{"compound": "one He atom on free-standing monolayer h-BN with a ten-atom hole (two fused rings) whose 8 rim atoms each carry one H", "system": "TS geometry for translocation, relaxed defect not the same on both sides, one termed the upper side", "method": "r2SCAN+rVV10", "remark": "within the noise", "imaginary wavenumber along the path with the sheet held still [cm-1]": 93}
{"compound": "one Ar atom on free-standing monolayer h-BN with a four-atom hole (one N and its three neighbours) whose 6 rim atoms are replaced by O", "system": "activated complex for permeation", "method": "r2SCAN+rVV10", "remark": "within the noise", "imaginary wavenumber along the path with the sheet held still [cm-1]": 90}
{"compound": "one Ne atom on free-standing monolayer 1H-WSe2 with two Se vacancies, one in each face and as close as they can be", "system": "activated complex for permeation", "method": "r2SCAN+rVV10", "remark": "bonds of the sheet break open; new bonds form within the sheet; within the noise", "imaginary wavenumber along the path with the sheet held still [cm-1]": 57}
{"compound": "single Ar atom on freestanding graphene with one N-substituted nanopore (six-carbon ring removed, all 6 rim C atoms replaced)", "system": "activated complex for permeation", "method": "r2SCAN+rVV10", "remark": "within the noise", "imaginary wavenumber along the path with the sheet held still [cm-1]": 81}